First-principles data

| crystal | space group | case | theory | remark | formation enthalpy [eV per atom] | lab value |
|---|---|---|---|---|---|---|
| Co6 Ge4 Sc1 Si2 | P6/mmm | - | r2SCAN | - | -0.32 | - |
| S1 Se3 Zr2 | Pmn2$_{1}$ | nanosheet, 1-layer | r2SCAN+D3(BJ) | - | -1.57 | - |
| RhClI2 | C2/m | sheet, 1 layer | rVV10 | - | -0.62 | - |
| Hf1 Mo2 N4 Ti1 | C2/m | - | LDA | doubtful: it includes the strain energy of another functional's geometry | -1.53 | - |
| As4 Ga5 Sb1 | I$\bar{4}$m2 | - | r2SCAN+D3(BJ) | doubtful: it includes the strain energy of another functional's geometry | -0.37 | - |
| Br3 Hg1 Rb1 | C2/m | - | MS0 | doubtful: it includes the strain energy of another functional's geometry | -1.14 | - |
| Ga4 La3 Pd4 | Immm | - | PBEsol | - | -0.81 | - |
| Ni1 O6 Y2 Zn1 | R$\bar{3}$ | - | LDA | doubtful: it includes the strain energy of another functional's geometry | -2.59 | - |
| Nb1 Sc2 Si2 | P4/mbm | - | r2SCAN+SOC | doubtful: it includes the strain energy of another functional's geometry | -0.72 | - |
| Hf1 Se8 Ta2 Ti1 | P$\bar{1}$ | - | r2SCAN+rVV10 | - | -1.16 | - |
| Ca4 Se3 | R$\bar{3}$m | - | PBEsol | - | -1.71 | - |
| Cd3Zn2TeSe4 | Cm | - | WC | - | -0.50 | - |
| tantalum hemicarbide (Ta$_{2}$C) | P$\bar{3}$1m | - | HSE06 | doubtful: it includes the strain energy of another functional's geometry | -0.71 | Ta2C (P-3m1): formation enthalpy -210 kJ/mol, or -0.72 eV/atom (298.15 K) |
| Cs2CdPbO4 | P2/m | - | MACE-MPA-0 (machine-learned potential) | - | -1.22 | - |
| BiTe2 | C2/m | - | r2SCAN+rVV10 | - | -0.17 | - |
| Ag4 Se5 Te1 | I4/m | - | optB88-vdW | doubtful: it includes the strain energy of another functional's geometry | -0.02 | - |
| Hg1 S2 Zr1 | C2/c | - | MACE-MPA-0 (machine-learned potential) | doubtful | -1.13 | - |
| Bi1 Ti3 | I4/mcm | - | PBEsol | - | -0.15 | - |
| Ru2 Si1 V1 | P4$_{2}$/mmc | - | r2SCAN | - | -0.57 | - |
| BaGaSnSb3 | P21/m | - | MS2 | doubtful: it includes the strain energy of another functional's geometry | -0.34 | - |
| Ag1 La2 Mg4 Pt1 | Amm2 | - | HSE06 | doubtful: it includes the strain energy of another functional's geometry | -0.52 | - |
| vanadium(III) chloride (VCl$_{3}$) | P$\bar{3}$1m | nanosheet, 1-layer | r2SCAN | doubtful: it includes the strain energy of another functional's geometry | -1.62 | - |
| La6CN2O3 | C2/m | - | MACE-MPA-0 (machine-learned potential) | - | -2.05 | - |
| Ba2 O3 Sr1 | Immm | - | MACE-MPA-0 (machine-learned potential) | - | -2.66 | - |
| C4 N1 Ti3 Zr2 | Immm | - | SCAN+rVV10 | doubtful: it includes the strain energy of another functional's geometry | -1.21 | - |
| Cr1 Mo1 N4 W2 | P$\bar{6}$m2 | - | SevenNet-0 (machine-learned potential) | - | -0.33 | - |
| Co4 Fe1 | R$\bar{3}$m | - | BEEF-vdW | doubtful: it includes the strain energy of another functional's geometry | 0.04 | - |
| Ag1 Cd1 In1 S3 | Cm | - | HSE06 | - | -0.62 | - |
| In2 Ni1 | Fddd | - | LDA | doubtful: it includes the strain energy of another functional's geometry | -0.13 | - |
| Hg1 In3 P3 S3 Zn2 | Cm | - | HSE06 | - | -0.49 | - |
| K1 Li4 Rb3 Te4 | I4mm | - | optB88-vdW | doubtful: it includes the strain energy of another functional's geometry | -1.15 | - |
| Pt3 Se7 Te1 Ti1 | Cm | nanosheet, 1-layer | r2SCAN+D3(BJ) | - | -0.50 | - |